First-principles data

| Formula | Symmetry | Functional | Result |
|---|---|---|---|
| C14H16N2O5S | P-1 | r2SCAN+rVV10 | hole mass (along a) 0.68 m_e |
| ZrW4O12 | I4/mmm | r2SCAN+U | hole mass (in the ab plane) 2.5 m_e; hole mass (along c) 14 m_e |
| C8H7Cl2N3S | P-1 | r2SCAN+rVV10 | hole mass (at 5° from a) 3.0 m_e; hole mass (at 19° from [011]) 4.2 m_e; hole mass (at 8° from [01−1]) 46 m_e |
| CsNa2LaCl6 | R3 | r2SCAN+rVV10 | hole mass (in the ab plane) 4.3 m_e; hole mass (along c) 36 m_e |
| F2INaPb | Cmcm | r2SCAN | hole mass (along a) 0.49 m_e; hole mass (along c) 0.64 m_e |
| CdNdOP | R-3m | r2SCAN | hole mass (in the ab plane) 0.36 m_e; hole mass (along c) 2.2 m_e |
| Na2La2Ti3O10 | I4/mmm | r2SCAN | hole mass (in the ab plane) 2.2 m_e; hole mass (along c) 18 m_e |
| ZnCrAsO6 | P42nm | r2SCAN+U | hole mass (in the ab plane) 1.8 m_e; hole mass (along c) 1.3 m_e |
| BeBi2Cs4 | R-3m | r2SCAN+rVV10 | hole mass (in the ab plane) 1.9 m_e; hole mass (along c) 1.5 m_e |
| GeNa2Rh2S6 | C2/m | r2SCAN | hole mass (along b) 1.7 m_e; hole mass (along a) 1.9 m_e; hole mass (normal to the ab plane) 3.0 m_e |
| chalcopyrite-ordered In0.5Ga0.5As | - | r2SCAN+rVV10 | hole mass (in the ab plane) 0.41 m_e; hole mass (along c) 0.39 m_e |
| ClF2HMn | P2_1/m | r2SCAN+U+rVV10 | hole mass (along b) 2.9 m_e; hole mass (at 8° from c) 9.4 m_e; hole mass (at 8° from the normal to the bc plane) 34 m_e |
| Cs3IrNaO4 | C2/c | r2SCAN | hole mass (at 2° from [101]) 36 m_e |
| CaNi2O4 | Pbcm | r2SCAN+U | hole mass (along a) 0.83 m_e; hole mass (along b) 1.7 m_e; hole mass (along c) 4.8 m_e |
| AlCrMgS4 | Imma | r2SCAN | hole mass (along a) 0.55 m_e; hole mass (along c) 4.2 m_e; hole mass (along b) 14 m_e |
| ordered Rb0.2K0.8Br | Immm | r2SCAN+rVV10 | hole mass (along a) 3.1 m_e; hole mass (along b) 3.2 m_e; hole mass (along c) 3.5 m_e |
| Rb2TlInSe4 | I-4 | r2SCAN+rVV10 | hole mass (in the ab plane) 1.1 m_e; hole mass (along c) 0.38 m_e |
| Cl4ILi | P2_1/c | r2SCAN+rVV10 | hole mass (at 18° from a) 3.2 m_e; hole mass (along b) 5.5 m_e; hole mass (at 18° from the normal to the ab plane) 7.7 m_e |
| BiMg2Rb2Sb | P4mm | r2SCAN+rVV10 | hole mass (in the ab plane) 0.39 m_e; hole mass (along c) 6.7 m_e |
| GaO3Sc | P6_3cm | r2SCAN | hole mass (in the ab plane) 4.2 m_e; hole mass (along c) 1.7 m_e |
| RbP4N7 | Pnma | r2SCAN | hole mass (along b) 0.87 m_e; hole mass (along c) 3.4 m_e |
| CaFe2NpO6 | P1 | r2SCAN+U | hole mass (at 19° from the normal to the ac plane) 6.8 m_e; hole mass (at 20° from [101]) 11 m_e; hole mass (at 11° from [10−1]) 15 m_e |
| Ge2Na6S7 | C2/c | r2SCAN | hole mass (at 17° from [10−1]) 3.2 m_e; hole mass (at 11° from [101]) 8.7 m_e; hole mass (along b) 15 m_e |
| C11H8O4 | P-1 | r2SCAN+rVV10 | hole mass (at 2° from a) 3.2 m_e; hole mass (at 19° from the normal to the ac plane) 6.1 m_e |
| Rb2AgAsS4 | P-1 | r2SCAN+rVV10 | hole mass (at 10° from b) 1.3 m_e; hole mass (at 22° from the normal to the bc plane) 2.8 m_e; hole mass (at 3° from the normal to the ab plane) 11 m_e |
| Cs2Pd4S17U6 | P4/mnc | r2SCAN | hole mass (in the ab plane) 3.3 m_e; hole mass (along c) 3.2 m_e |
| I6Li2Se | R-3 | r2SCAN+rVV10 | hole mass (in the ab plane) 1.2 m_e; hole mass (along c) 2.1 m_e |
| Na3AlH6 | P21/c | r2SCAN | hole mass (at 4° from c) 1.2 m_e; hole mass (along b) 2.3 m_e; hole mass (at 4° from the normal to the bc plane) 4.5 m_e |
| KO6Te2 | C2/m | r2SCAN | hole mass (at 3° from the normal to the bc plane) 3.0 m_e; hole mass (at 3° from c) 8.0 m_e; hole mass (along b) 12 m_e |
| HfLi3Se8Y3 | R-3m | r2SCAN | hole mass (in the ab plane) 1.9 m_e; hole mass (along c) 0.41 m_e |
| C22H40N2O4 | P-1 | r2SCAN+rVV10 | hole mass (at 14° from b) 12 m_e |
| CeBr2Cl | P21/m | r2SCAN+U | hole mass (along b) 12 m_e |